DFT results

r2SCAN meta-GGA gives the (0 1 0) face of Sc7 Y3 (C2/m, No. 12) (9.4 Å thick) a surface energy of 1.13 J/m2.

r2SCAN meta-GGA predicts that S_N in N1 Zr4 (Pm-3m, No. 221) (1/8 substitution) has a lattice constant a of 4.603 Å, a mean distance from the doped site to its 6 nearest neighbours of 2.468 Å and a change in volume per atom of 2.607 %.

r2SCAN meta-GGA predicts that Zn_Ga (4-fold site) in Al1 Ga4 N3 P2 (C2, No. 5) (1/12 substitution) has a lattice constant a of 10.73 Å, a lattice constant b of 4.889 Å, a lattice constant c of 7.610 Å, a mean distance from the doped site to its 2 nearest neighbours of 2.016 Å and a change in volume per atom of -0.080 %.

DFT-LDA predicts that V_Te (q = 0) in Se2 Te1 (C2, No. 5) (Te-rich limit, 24-atom supercell) (remark: doubtful: it includes the strain energy of another functional's geometry) has a formation energy of 1.59 eV.

HSEsol predicts that the (1 0 0) face of Co4 Ga1 Mn3 (I4/mmm, No. 139) (4.0 Å thick) (remark: doubtful: it includes the strain energy of another functional's geometry) has a surface energy of 1.60 J/m2.

PBEsol+DMFT gives ordered Ni₃Si₀.₅Ge₀.₅ (Fm-3m, No. 225) a computed band gap of 0.00 eV.

r2SCAN meta-GGA predicts that Srᵢ (q = 0) in F6 Na1 Sr1 V1 (P312, No. 149) (supercell size: 27 atoms) has a largest shift of a host atom of 1.555 Å.

SCAN+rVV10 gives Ag_Ti in Al3 Ru6 Ti2 W1 (P-3m1, No. 164) (1/6 substitution) (remark: doubtful: it includes the strain energy of another functional's geometry) a substitution energy of 3.83 eV.